| Compound | System | Theory | Remark | net charge of the adsorbed species by Bader partitioning [e] | Δφ upon adsorption [eV] |
|---|---|---|---|---|---|
| SiMe2Cl2 adsorbed on bare Ru(0001) | molecular adsorption, coverage 0.99 nm⁻² | r2SCAN+rVV10 | at best metastable, as a reacted form is lower in r2SCAN+rVV10 | 0.01 | -1.66 |